DFT results

Q: What does HSE06 give for Cd2 Mg1 O3 S1 Zn1 in Pm?
A: The average distance d_avg from O to the 4 nearest atoms is 2.117 angstrom and the average distance d_avg from S to the 4 nearest atoms is 2.399 angstrom.

Task: estimate the r2SCAN result for Al2 Cu2 O3 S1 in Pm.
Answer: average distance d_avg from O to the 4 nearest atoms 1.958 angstrom and average distance d_avg from S to the 4 nearest atoms 2.334 angstrom

Task: estimate the r2SCAN result for Cd1 Mg2 O1 S2 in Cm.
Answer: average distance d_avg from O to the 4 nearest atoms 2.103 angstrom and average distance d_avg from S to the 4 nearest atoms 2.467 angstrom

Q: What does r2SCAN give for Ba2 La4 O3 S5 in Cm?
A: The average distance d_avg from O to the 4 nearest atoms is 2.516 angstrom and the average distance d_avg from S to the 4 nearest atoms is 2.941 angstrom.

Task: estimate the HSE06 result for LaPbO2Cl in P21/m.
Answer: average distance d_avg from O to the 4 nearest atoms 2.367 angstrom

Q: What does r2SCAN give for Mg2ZrO4 in C2/m?
A: The average distance d_avg from O to the 4 nearest atoms is 2.077 angstrom.

Q: What does r2SCAN give for Mg2 O1 S3 Zr1 in Cm?
A: The average distance d_avg from O to the 4 nearest atoms is 2.308 angstrom and the average distance d_avg from S to the 4 nearest atoms is 2.565 angstrom.